Simulation summary

formula & symmetry & case & method & result \\
\hline
α-europium(II) metaborate & - & neutral V_B, at the B-rich extreme & DFT-r2SCAN & defect formation energy 0.0 eV \\
Ag3AlSb2S6(11-23) & R-3 & - & r²SCAN+rVV10 & surface energy 0.5 J/m2 \\